Na5SnBi4 in P4/mmm was studied in r2SCAN+rVV10, where its density equals 6.50 g/cm³, its energy above competing phases equals 24 meV/atom, its cohesive energy equals 2.28 eV/atom and its states at Fermi level equals 0.38 per eV per atom.
Within r2SCAN+rVV10, N2 U1 Zr1 in R-3m, no. 166 is found to have a density of 11.20 g/cm³, an energy above competing phases of -26 meV/atom, a cohesive energy of 7.24 eV/atom and a states at Fermi level of 0.38 per eV per atom.
Within r2SCAN meta-GGA, Ta3Ru4Cu in Im-3m is found to have a density of 14.06 g/cm³, an energy above competing phases of 16 meV/atom, a cohesive energy of 6.96 eV/atom and a states at Fermi level of 0.39 per eV per atom.
Cu2MgSiTe4 in I-42m was studied in r2SCAN meta-GGA, where its density equals 5.15 g/cm³, its energy above competing phases equals 24 meV/atom and its cohesive energy equals 3.25 eV/atom.
Within r2SCAN meta-GGA, Cu1 O56 Si7 V16 in R-3, no. 148 is found to have a density of 3.02 g/cm³, an energy above competing phases of 78 meV/atom, a cohesive energy of 5.85 eV/atom and a states at Fermi level of 0.22 per eV per atom.
Within r2SCAN meta-GGA, As4 Be2 Ge1 Sn1 in I-4, no. 82 is found to have a density of 5.03 g/cm³, an energy above competing phases of 11 meV/atom and a cohesive energy of 3.51 eV/atom.
As3 Ba4 in I-43d, no. 220 was studied in r2SCAN+rVV10, where its density equals 5.28 g/cm³, its energy above competing phases equals 42 meV/atom, its cohesive energy equals 3.91 eV/atom and its states at Fermi level equals 1.16 per eV per atom.
Within r2SCAN meta-GGA, rhodium diarsenide in P2_1/c, no. 14 is found to have a density of 8.00 g/cm³, an energy above competing phases of -64 meV/atom and a cohesive energy of 4.28 eV/atom. Experiment gives it a density of 8.15 g/cm³ (arsenopyrite, 298 K).
Within r2SCAN meta-GGA, Hf3 Hg1 N1 in Cmcm, no. 63 is found to have a density of 14.32 g/cm³, an energy above competing phases of -39 meV/atom, a cohesive energy of 5.80 eV/atom and a states at Fermi level of 0.50 per eV per atom.
Within r2SCAN meta-GGA, Ag1 F48 Ru8 Sr7 in P-1, no. 2 is found to have a density of 4.93 g/cm³, an energy above competing phases of 4 meV/atom and a cohesive energy of 4.43 eV/atom.
Within r2SCAN meta-GGA, Li3 O6 Ti1 V2 in C2/m, no. 12 is found to have a density of 4.15 g/cm³, an energy above competing phases of 20 meV/atom, a cohesive energy of 5.66 eV/atom and a states at Fermi level of 0.11 per eV per atom.
Within r2SCAN meta-GGA, Ni2 O9 V4 in Cc, no. 9 is found to have a density of 5.31 g/cm³, an energy above competing phases of 27 meV/atom and a cohesive energy of 5.83 eV/atom.
O4 Sr1 Tl2 in Pnma, no. 62 was studied in r2SCAN meta-GGA, where its density equals 9.14 g/cm³, its energy above competing phases equals -32 meV/atom and its cohesive energy equals 3.94 eV/atom.
Cu2 S2 Se2 Si1 Zn1 in Pc, no. 7 was studied in r2SCAN meta-GGA, where its density equals 4.72 g/cm³, its energy above competing phases equals 4 meV/atom and its cohesive energy equals 3.69 eV/atom.
Within r2SCAN meta-GGA, Be1 Te4 Zn3 in P-43m, no. 215 is found to have a density of 5.49 g/cm³, an energy above competing phases of 12 meV/atom and a cohesive energy of 2.69 eV/atom.
Pt1 Ta1 in P4/mmm, no. 123 was studied in r2SCAN meta-GGA, where its density equals 19.38 g/cm³, its energy above competing phases equals -16 meV/atom, its cohesive energy equals 7.47 eV/atom and its states at Fermi level equals 0.50 per eV per atom.
Mg1 S1 Se1 Zn1 in P3m1, no. 156 was studied in r2SCAN meta-GGA, where its density equals 3.66 g/cm³, its energy above competing phases equals 24 meV/atom and its cohesive energy equals 3.41 eV/atom.
CTe7S16 in R-3m was studied in HSE06+D3, where its density equals 4.49 g/cm³ and its energy above competing phases equals 423 meV/atom.
Ga1 S3 Zr3 in P2_1/m, no. 11 was studied in r2SCAN meta-GGA, where its density equals 4.91 g/cm³, its energy above competing phases equals 165 meV/atom, its cohesive energy equals 5.55 eV/atom and its states at Fermi level equals 0.35 per eV per atom.
thulium pentaphosphide in P2_1/m, no. 11 was studied in r2SCAN+rVV10, where its density equals 4.56 g/cm³ and its energy above competing phases equals -17 meV/atom.
Within DFT (PBEsol), B2 Ru5 Ta3 in P4/mbm, no. 127 is found to have a density of 13.62 g/cm³, an energy above competing phases of -44 meV/atom and a states at Fermi level of 0.13 per eV per atom.
Au1 S4 V2 in Cm, no. 8 was studied in r2SCAN+rVV10, where its density equals 5.98 g/cm³, its energy above competing phases equals 95 meV/atom, its cohesive energy equals 4.56 eV/atom and its states at Fermi level equals 0.31 per eV per atom.
Ca8 Fe8 La8 O48 Rh1 Sn7 in P1, no. 1 was studied in r2SCAN+U, where its density equals 6.02 g/cm³ and its energy above competing phases equals 31 meV/atom.
Within r2SCAN meta-GGA, C2 Hf1 Ta2 in Immm, no. 71 is found to have a density of 13.70 g/cm³, an energy above competing phases of 87 meV/atom, a cohesive energy of 8.26 eV/atom and a states at Fermi level of 0.28 per eV per atom.